| compound | symmetry | method | remark | formation energy from the elements [eV per atom] |
|---|---|---|---|---|
| ZnRhCl6 | R-3 | PBEsol | - | -0.71 |
| Y3ScGeBiTe2 | Pm | r2SCAN | - | -1.33 |
| Co2IrNi3Ga2 | P-4m2, No. 115 | r2SCAN | - | -0.20 |
| C7H3F2N | P2_1/m, No. 11 | r2SCAN+D3(BJ) | - | -0.28 |
| PbCd2SSe2 | Imm2, No. 44 | r2SCAN | - | -0.64 |
| Cr3W2 | C2/m, No. 12 | BEEF-vdW | - | 0.11 |
| MgZn2Se3 | P-3m1 | TPSS | doubtful: it includes the strain energy of another functional's geometry | -0.74 |
| MgTaIr2 | Fm-3m, No. 225 | N12 | - | -0.52 |
| BiSeBr | P63mc | r2SCAN+D3(BJ) | - | -0.72 |
| TlSnBi | R3m, No. 160 | HSE06 | doubtful: it includes the strain energy of another functional's geometry | 0.05 |
| Cr6FeCo5 | Immm, No. 71 | r2SCAN | doubtful: it includes the strain energy of another functional's geometry | 0.24 |
| LaPdIn | P-6m2, No. 187 | r2SCAN | - | -0.78 |